Computed values

formula, symmetry, method, bulk modulus [GPa]
HfNbCS, "P-6m2, hexagonal", PBEsol, 204
ordered W0.5Mo0.5Rh, "P4/mmm, tetragonal", r2SCAN, 303
Sr2CoAuC, "P4/mmm, tetragonal", HSE06, 66
La2Co5PtAl4, Cmmm, PBEsol, 136
CdHg3Zn4S8, P3m1, PET-OMat-S+D3(BJ) (machine-learned potential), 64
BeCdPo2, "Pmn2_1, orthorhombic", PET-MAD-S 1.6 (machine-learned potential), 39
CsTaOI3Br, P1, SevenNet-l3i5+D3(BJ) (machine-learned potential), 16
LiAgSO4, "I-4, tetragonal", MACE-MPA-0 (machine-learned potential), 40
In2Ga3N3As2, "R3m, rhombohedral", MACE-MPA-0 (machine-learned potential), 77
YTeF, "Cmcm, orthorhombic", HSE06, 47
ordered Ga0.25Al0.75P0.5Sb0.5, "R3m, rhombohedral", PET-MAD-S 1.6 (machine-learned potential), 61
Ir7Cu, "Fm-3m, cubic", GFN1-xTB (tight binding), 191